Calculated properties

Calculations on SiH2(NHtBu)2 adsorbed on α-quartz SiO2(0001) with 9.7 geminal silanols per nm² (coverage 0.70 per nm², intact) with RPBE-D3//r2SCAN+rVV10 (remark: the same calculation in r2SCAN+rVV10 missed its lab check) yield an adsorption energy (negative if bound) of -0.79 eV.